According to PBEsol, the (111) face of Ba2O6TeZn in Fm-3m, #225 has an ionization energy of 4.77 eV.
According to r2SCAN+rVV10, the (121) face of sodium thallium selenide (NaTl3Se4) in P2/c, #13 has an ionization energy of 5.03 eV.
According to r2SCAN+rVV10, the (10-10) surface of LiSrP in P63/mmc has an ionization energy of 3.20 eV.
At the r2SCAN+D4 level, the (0001) face of hexagonal Ge2Sb2Te5 in P-3m1, #164 shows an ionization energy of 5.13 eV.
At the r2SCAN+rVV10 level, the (100) face of B1 SeSr shows an ionization energy of 4.76 eV.
At the r2SCAN level, the (100) surface of PdGe2Si21O48 in C2 shows an ionization energy of 6.94 eV.
According to r2SCAN, the (10-10) face of barium magnesium oxide (BaMgO2) in P3121, #152 has an ionization energy of 3.29 eV.
At the r2SCAN level, the (010) surface of HfW2O8 in P2/c shows an ionization energy of 9.16 eV.
At the r2SCAN level, the (100) face of barium indium fluoride (BaIn2F8) in C2/m, #12 shows an ionization energy of 9.13 eV.
According to r2SCAN+U, the (01-12) face of scandium indium oxide (Sc2In4O9) in P-3c1, #165 has an ionization energy of 6.01 eV.
At the r2SCAN level, the (001) face of rubidium iron phosphide (RbFe2P2) in I4/mmm, #139 shows an ionization energy of 1.01 eV.
At the r2SCAN+rVV10 level, the (10-1) face of copper magnesium oxide (CuMgO2) in C2/m, #12 shows an ionization energy of 5.02 eV.
According to r2SCAN, the (02-3) surface of Gd8MnAl7O24 in P-1 has an ionization energy of 5.50 eV.
At the r2SCAN level, the (011) face of Bi2O9Se3 in Pnma, #62 shows an ionization energy of 6.76 eV.
At the r2SCAN+rVV10 level, the (100) face of PSe in P21/c, #14 shows an ionization energy of 5.66 eV.
According to r2SCAN, the (010) surface of Ba5Bi2O2 in Pnma has an ionization energy of 1.99 eV.
At the r2SCAN+rVV10 level, the (110) face of As4GeSr4 in P-43n, #218 shows an ionization energy of 3.13 eV.
According to r2SCAN, the (100) face of potassium zinc arsenide (K2Zn5As4) in Cmcm, #63 has an ionization energy of 2.93 eV.
At the r2SCAN level, the (101) face of GeO5Pb3 in P21, #4 shows an ionization energy of 5.52 eV.
At the r2SCAN level, the (010) face of thallium copper oxide (TlCu2O2) in Pbcm, #57 shows an ionization energy of 3.72 eV.
At the r2SCAN level, the (100) face of perovskite LaLuO3 shows an ionization energy of 5.46 eV.
At the r2SCAN+rVV10 level, the (001) surface of Cs2Mg3SnP4 in Ibam shows an ionization energy of 2.40 eV.
According to r2SCAN+rVV10, the (010) face of silver mercury tin sulfide (Ag2HgSnS4) in Pmn21, #31 has an ionization energy of 5.63 eV.
At the r2SCAN+rVV10 level, the (100) face of Cu2GeHgSe2Te2 in C2, #5 shows an ionization energy of 4.86 eV.
According to r2SCAN, the (010) surface of Ca3Ga2O6 in Pc has an ionization energy of 5.49 eV.
According to r2SCAN, the (10-14) face of potassium scandium oxide (KScO2) in R-3m, #166 has an ionization energy of 4.13 eV.
According to r2SCAN, the (01-18) surface of Pb4SeS3 in R-3m has an ionization energy of 4.66 eV.
At the r2SCAN level, the (110) surface of ZnInGaO4 in Imma shows an ionization energy of 5.97 eV.
According to r2SCAN, the (110) face of clinopyroxene-type LiO3V has an ionization energy of 8.63 eV.
At the r2SCAN+rVV10 level, the (110) face of yttrium indium selenide (Y3InSe6) in Cmc21, #36 shows an ionization energy of 5.80 eV.
At the r2SCAN+rVV10 level, the (010) face of GeK3Te3 in C2/c, #15 shows an ionization energy of 3.56 eV.
According to r2SCAN, the (001) face of cesium silver titanium sulfide (Cs2Ag2TiS4) in P42/mcm, #132 has an ionization energy of 2.34 eV.